Computed values

With SCAN+rVV10, we obtain for tetragonal AgH4WNS4 (No. 82) a theoretical minimum direct band gap of 2.136 eV.
With DFT (PBEsol), we obtain for SrBiAsO6 (P312) a mean atomic volume of 14.2 Å3/atom.
With hybrid DFT (HSE06), we obtain for orthorhombic IrRuY (No. 74) ((001) biaxial strain, ε = +3%) a mean atomic volume of 17.9 Å3/atom.
With DFT (PBEsol), we obtain for tetragonal Zn2CuMg3 (No. 123) a ρ0λ along c of 8.790 10⁻¹⁶ Ω m².
With hybrid DFT (HSE06), we obtain for hexagonal SnAlNb4C2 (No. 187) a theoretical energy gap of 0.00 eV.
With HSEsol, we obtain for W2ZrTiN4 (P3m1) an electronic density of states near the Fermi level (within about 0.2 eV) of 0.387 states/eV per atom.
Calculations on monoclinic ordered LaI0.5Br2.5 (No. 8) with r2SCAN+D3(BJ) yield a me* of 1.77 mₑ.
With HSE12s, we obtain for tetragonal CaIr2SiPb (No. 107) an electronic density of states near the Fermi level (within about 0.2 eV) of 0.216 states/eV per atom, an arithmetic mean of the Voigt and Reuss shear moduli of 63.58 GPa, a Young's modulus E in the Hill approximation of 158.6 GPa, a C11 of 221.6 GPa, a C12 of 76.11 GPa and a C13 of 63.26 GPa.
Calculations on monoclinic In2ScSbTe6 (No. 6) with hybrid DFT (HSE06) yield a theoretical minimum direct band gap of 1.439 eV.
Calculations on monoclinic GeTiO4 (No. 9) ((100) biaxial strain, ε = +1%) with G0W0+BSE (remark: doubtful: the step to a band edge, which was taken from another method's bands, may not hold here) yield a photon energy of the first optically allowed exciton resonance of 5.265 eV.
Calculations on cubic RuMoV2 (No. 225) (same cell size and shape as Nb2MoRu) with DFT (r2SCAN) yield an electronic density of states near the Fermi level (within about 0.2 eV) of 0.527 states/eV per atom.
Calculations on monoclinic Nb2GaLuO8 (No. 8) with MACE-MPA-0 (machine-learned potential) yield a θD from the mean sound velocity of 398.6 K.
Calculations on monoclinic W2S5O (No. 12) with DFT (PBEsol) yield an enthalpy of formation of -0.41 eV per atom.
Calculations on La2PdAl6 (P-3m1) with OFR2 yield an electronic density of states near the Fermi level (within about 0.2 eV) of 0.594 states/eV per atom.
Calculations on Ti8LiPtCu2 (C2/m) with DFT (PBEsol) (remark: doubtful: it relaxed to a cell whose proportions differ from the given one's by over 8%) yield an enthalpy of formation of -0.19 eV per atom.
Calculations on tetragonal Ni2VSi2 (No. 139) with r2SCAN+rVV10 yield an electronic density of states near the Fermi level (within about 0.2 eV) of 0.305 states/eV per atom, a near-EF spin polarization of -55.49 % and a highest spin magnetic moment among all atomic sites of 1.069 Bohr magnetons.